{"formula": "glassy Si31.9Al7.5O31.5N29.1", "xc": "r2SCAN+rVV10", "remark": "a learned potential made the glass", "k_min(300 K) in the Cahill-Pohl model [W/m-K]": 1.4, "Cahill-Pohl minimum thermal conductivity at high temperature [W/m-K]": 2.0, "longitudinal sound velocity [km s⁻¹]": 8.41, "v_T [km s⁻¹]": 4.88}
{"formula": "amorphous Si68N24O8 at 2.502 g/cm³", "xc": "r2SCAN+rVV10", "remark": "a learned potential made the glass", "harmonic heat capacity at 500 K [kJ/(kg K)]": 0.896, "harmonic heat capacity at 600 K [kJ/(kg K)]": 0.937}